Al2Fe3Ge(10-12) surface (P6_3/mmc, no. 194); r2SCAN; work function 4.15 eV
B4TaW3(001) surface (Pmm2, no. 25); the study of adsorption in HSE06 (starting from r²SCAN's structures); adsorption energy of H by HSE06 -0.581 eV
B6O18ScSr6Y (R-3, no. 148); r2SCAN; theoretical band gap 5.25 eV
Cd4Zn11CrSe16 (I222), (110) surface; r2SCAN; surface energy 0.39 J/m2